monoclinic IrRu (space group C2/m, #12) by r2SCAN+SOC (remark: doubtful: it includes the strain energy of another functional's geometry) → mixing energy relative to Ru and Ir in the P63/mmc structure -87.05 meV per atom